Simulation summary

compound  symmetry  method  remark  result
tetragonal Ga1 La2 Zn7  P-4m2, no. 115  r2SCAN meta-GGA  metallic, and in good metals electrons carry most of the heat  B/G ratio 2.04; compressional wave velocity 4.29 km/s; shear wave velocity 2.34 km/s; average elastic wave velocity v_m 2.60 km/s; Debye temperature (Θ_D) 289 K; theoretical minimum κ_L 0.69 W/(m K)
HfCuBi  I4/mmm  r2SCAN+rVV10  -  free-carrier plasma frequency 3.52 eV; r.m.s. Fermi speed 4.89 ×10⁵ m/s; ρλ 21.8 ×10⁻¹⁶ Ω m²; minimum plasma frequency 1.17 eV; maximum plasma frequency 4.23 eV; best-axis ρλ 15.0 ×10⁻¹⁶ Ω m²
orthorhombic Cu1 Ga4 Ir1 Sc2  Amm2, no. 38  r2SCAN meta-GGA  -  unscreened Drude plasma energy 3.81 eV; lowest bare plasma energy over all polarisations 2.90 eV; lowest plasmon energy 14.92 eV; solar-weighted absorptance of an optically thick sample 45 %; daylight transmittance of a 10 nm film 24 %; width of the hyperbolic region 0.00 eV
orthorhombic Ge1 N1 Y3  Cmcm, no. 63  r2SCAN meta-GGA  -  EFG V_zz (Ge) 6.57 ×10²¹ V/m²; electric field gradient asymmetry η at the germanium nucleus 0.26; magnitude of C_Q(Ge) 31.1 MHz; Ge NQR frequency ν_NQR (highest line) 5.16 MHz; EFG V_zz (N) 0.68 ×10²¹ V/m²; electric field gradient asymmetry η at the nitrogen nucleus 0.91
monoclinic C1 Se5 Y6  C2/m, no. 12  r2SCAN meta-GGA  -  real part ε_1 of the complex permittivity for 633 nm light -0.08; Im(ε) at 633 nm 3.0
trigonal Ca1 Ge2 Mg1 Pd2  P-3m1, no. 164  r2SCAN meta-GGA  -  400–700 nm absorption cross section per volume of a sphere in water in the small-particle limit 33 μm²/μm³; 700–1350 nm absorption cross section per volume of a sphere in water in the small-particle limit 3.6 μm²/μm³
Rb3Y2ScS6  C2/m  r2SCAN+rVV10 shifted to the HSE06 gap  -  long-wavelength index of refraction 2.18; electronic part of the relative permittivity (ε_el) 4.73; n at 589 nm 2.28; long-wavelength birefringence 0.089; Δn(589 nm) 0.115; Abbe value 14
orthorhombic F1 Ga1 Se1  Pnnm, no. 58  r2SCAN+rVV10  -  density-of-states mass m_d* for holes 2.6 m_e; 300 K effective density of valence-band states N_V 1.1e+20 cm^-3; splitting of the top two valence bands 0.05 eV
triclinic Au2 F8 Pt1  P-1, no. 2  r2SCAN+rVV10  -  Pt 5d PDOS per atom integrated over occupied states 7.3; occupied Pt 5d band center relative to the valence band maximum -3.57 eV; Au 5d PDOS per atom integrated over occupied states 9.1; occupied Au 5d band center relative to the valence band maximum -3.10 eV; F 2p PDOS per atom integrated over occupied states 5.5; occupied F 2p band center relative to the valence band maximum -4.05 eV
monoclinic C8H6AgN3O2  P21/c, no. 14  r2SCAN+rVV10  -  d_NN(C–H) 1.08 Å; d_NN(C–O) 1.24 Å; shortest N–N distance 1.31 Å; d_NN(C–N) 1.36 Å; d_NN(Ag–N) 2.13 Å
Li3Tl  Fm-3m  r2SCAN meta-GGA  -  400–700 nm absorption cross section per volume of a sphere in water in the small-particle limit 36 μm²/μm³; 700–1350 nm absorption cross section per volume of a sphere in water in the small-particle limit 1.9 μm²/μm³
tetragonal Ac2 K1 O5 Ru1  P4/mbm, no. 127  r2SCAN meta-GGA  -  average K Bader charge 0.84 e; average Ac Bader charge 2.23 e; average Ru Bader charge 1.30 e; average O Bader charge -1.32 e